Formula	Space group	Case	Functional	Remark	Result	measured
In2S3	R-3c	(10-11) surface, 8.2 Å film	GGA-PBEsol	-	ionization potential 6.73 eV	-
β-gallium(II) selenide	-	nanosheet, 2 monolayers	DFT-LDA	-	electron affinity 4.10 eV	GaSe (phase not stated): electron affinity = 3.35 eV
MgSc₂O₄	Fd-3m	neutral Mg vacancy defect, 28-site supercell, all Δμ = 0 relative to the elemental phases	r2SCAN meta-GGA	doubtful: it includes the strain energy of another functional's geometry	defect formation energy 9.81 eV	-
GaAlN2	Pmn21	O substituting for N (next to 1 Al and 3 Ga), 1 in 16	GGA-PBE	-	theoretical widest gap near the Fermi level 2.715 eV; theoretical gap between filled and empty levels 0.000 eV	-